compound & system & method & remark & shift of the onset of the O K-edge absorption (relative to the same atom without the defect) [eV] & shift of the centroid of the O K-edge absorption (relative to the same atom without the defect) [eV] \\
\hline
amorphous phase of InGaZnO$_4$ (270 K/ps quench) & O atom (neighbours Zn at 1.96 Å (which has 4 O), Zn at 1.98 Å (4 O), In at 2.05 Å (4 O); 2.93 Å from the defect) at an O vacancy (charge +2; the missing O was bonded to 1 In and 2 Zn; nearest metals Zn at 1.9 Å, Zn at 2.3 Å, In at 2.4 Å, Zn at 3.3 Å and In at 3.3 Å) & r²SCAN with half a core hole & such values missed their lab check; a learned potential made the glass & -0.98 & 0.00 \\
a-In–Ga–Zn–O with cation ratio In:Ga:Zn = 10:1:1 & O atom (neighbours Zn at 1.94 Å (which has 4 O), Ga at 1.99 Å (5 O), In at 2.19 Å (6 O), In at 2.37 Å (6 O); 1.52 Å from the defect) at an O vacancy (charge +2; the missing O was bonded to 3 In and 1 Zn; nearest metals Zn at 2.1 Å, In at 2.2 Å, In at 2.3 Å, In at 2.3 Å and Ga at 3.4 Å) & r²SCAN with a full core hole & such values missed their lab check; a learned potential made the glass & 0.29 & -0.34 \\
a-In–Ga–Zn–O with cation ratio In:Ga:Zn = 1:2:1 & O atom (of a hydroxyl; neighbours Zn at 1.92 Å (which has 4 O), Zn at 1.99 Å (5 O); H at 0.964 Å; 0.96 Å from the defect) at interstitial H (charge +1; as a hydroxyl; nearest metals Zn at 2.4 Å, Zn at 2.5 Å, Zn at 2.7 Å, Ga at 3.1 Å and Ga at 3.1 Å) & r²SCAN with half a core hole & such values missed their lab check; a learned potential made the glass & 1.50 & 1.04 \\